With r2SCAN+rVV10, we obtain for CaMgTe₂ [P3̄m1, No. 164] a bulk elastic modulus of 46 GPa. With r2SCAN+rVV10, we obtain for the (101̄4) face of TiGeCl₆ [R3, No. 146] a surface energy of 0.21 J/m2. With r²SCAN, we obtain for the (211) face of L12 ScIn₃ a surface energy of 0.75 J/m2. Calculations on ScZr₅Be₂B₁₀ [Amm2, No. 38] (spin-orbit: if heavy) with phonons alone in r2SCAN, at 300 K yield a resistivity due to electron-phonon scattering at room temperature of 10.46 μΩ cm and an electron MFP at room temperature (r²SCAN, incl. SOC correction if any) of 17.3 nm. With r²SCAN, we obtain for CaGa₃N₃ [R3m, No. 160] a net magnetization of 0.00 μB per atom. With a fit to the RPA's screening (on r2SCAN's bands), we obtain for SeO2 [P63/m] a screening parameter μ of 1.26 Å⁻¹. With isotropic Eliashberg theory in r2SCAN, we obtain for VMo₂C₂ [R3̄m, No. 166] a superconducting transition temperature from isotropic Eliashberg theory of 6.5 K. Calculations on the (110) surface of BaLa2Se2F4 [I4/mmm] with r²SCAN (remark: may be polar) yield a surface energy of 1.19 J/m2. In the lab, LiNbO3 (R3c) shows a static permittivity of 28 (single crystal, 298 K, component along modulating field). With HSE, we obtain for ferroelectric LiNbO₃ an ε_s of 34.8. With r²SCAN, we obtain for MoTc6C [P21] a modulus of elasticity in shear of 159 GPa and a Young's modulus of 409 GPa. With r²SCAN, we obtain for Mg8Cu2AgIn3 [P4/mmm] a net magnetization of 0.00 μB per atom. Experiment gives Mg2Ge (Fm-3m) a bulk modulus of 54.6 GPa (Voigt average from measured stiffnesses). Calculations on antifluorite Mg₂Ge [Fm3̄m, No. 225] with r²SCAN yield a bulk elastic modulus of 56 GPa. Calculations on zircon-type ScPO₄ [I4₁/amd, No. 141] (temperature: 300) with r²SCAN yield a c-axis lattice thermal conductivity at room temperature from the Boltzmann transport equation with r2SCAN of 22.03 W m⁻¹ K⁻¹. Calculations on Rh₂Ge [Fm3̄m, No. 225] with r²SCAN yield a net magnetization of 0.00 μB per atom. With r2SCAN+rVV10, we obtain for NF₃ [R3m, No. 160] a mean atomic volume of 14.2 Å³/atom. Calculations on the (213̄0) face of LaMg₃Pd₂ [P6/mmm, No. 191] with r²SCAN yield a surface energy of 0.96 J/m2.